Calculated properties

r2SCAN meta-GGA predicts that a perfect crystal of bcc Mo (uniaxial tensile strain perpendicular to (431) at 0 K, no Poisson contraction or shear, minimal cell precluding slip, positive in tension) has a normal stress (at 0% strain) of -0.1 GPa, a normal stress (at 3% strain) of 11.5 GPa, a normal stress (at 6% strain) of 20.9 GPa, a normal stress (at 9% strain) of 28.3 GPa, a normal stress (at 12% strain) of 33.8 GPa and a normal stress (at 15% strain) of 37.8 GPa. RPBE gives a Σ5 (210)[001] symmetric tilt boundary in fcc Cu containing interstitial N (1 N atom per 0.14 nm² of GB, loaded normal to the GB at 0 K, lateral dimensions fixed, 30-site bicrystal, minimum width 3.6 Å, GB spacing 12 Å, strain relative to the clean bicrystal length, tension positive) a normal stress (at 0% strain) of -5.5 GPa, a normal stress (at 3% strain) of -0.2 GPa, a normal stress (at 6% strain) of 4.1 GPa and a normal stress (at 9% strain) of 6.6 GPa. r2SCAN meta-GGA gives Th in place of Ir at a Σ5 symmetric tilt grain boundary in FCC Ir (boundary plane (310), tilt axis [001]) (1 Th atom per 0.23 nm² of GB, loaded normal to the GB at 0 K, lateral dimensions fixed, 44-site bicrystal, minimum width 3.9 Å, GB spacing 14 Å, strain relative to the clean bicrystal length, tension positive) (remark: not fully relaxed) a normal stress (at 13.5% strain) of 16.4 GPa, a normal stress (at 15% strain) of 15.7 GPa and a normal stress (at 21% strain) of 16.3 GPa.